{"compound": "CoZrBr6", "space_group": "R3", "method": "r2SCAN+U", "remark": "the magnetic order is undecided", "net spin moment [μB per atom]": 0.0}
{"compound": "TiNb2B4", "space_group": "Immm", "method": "PBE", "net spin moment [μB per atom]": 0.0}
{"compound": "BaMnFeAs2", "space_group": "Cccm", "method": "r2SCAN", "volume per atom [Å^3/atom]": 23}
{"compound": "K2BiRuO6", "space_group": "R-3", "method": "r2SCAN", "formation energy from the elements [eV per atom]": -1.3}
{"compound": "BiThTiTaO8", "space_group": "I-4", "method": "HSE06", "calculated band gap [eV]": 4.8}
{"compound": "LuSc(BO3)2", "space_group": "R-3", "method": "r2SCAN", "volume per atom [Å^3/atom]": 11}
{"compound": "BaLu2ZnO5", "space_group": "Immm", "method": "HSE06", "volume per atom [Å^3/atom]": 13}
{"compound": "H2SiO2", "space_group": "P4332", "method": "G0W0 with the Bethe-Salpeter equation (from r2SCAN)", "calculated G0W0+BSE optical gap [eV]": 9.51, "lowest direct exciton energy (G0W0+BSE) [eV]": 9.51, "calculated Eb of the optical-gap exciton [eV]": 1.49}
{"compound": "SrY2Te4", "space_group": "P2/m", "method": "DD-r2SCANH with spin-orbit coupling", "Eg^dir − Eg (DD-r2SCANH) [eV]": 0.00}
{"compound": "Ba2TiSi2O7Te", "space_group": "P4bm", "method": "r2SCAN+U", "formation energy from the elements [eV per atom]": -3.0}
{"compound": "Co3Ni", "space_group": "Pnma", "method": "r2SCAN", "theoretical density [g/cm³]": 9.19, "energy above the convex hull of competing phases [meV atom⁻¹]": 40, "cohesive energy [eV per atom]": 4.69, "density of states at the Fermi level [per eV per atom]": 0.99}
{"compound": "TlRhSnBr6", "space_group": "P1", "method": "vdW-DF-cx", "formation energy from the elements [eV per atom]": -0.6}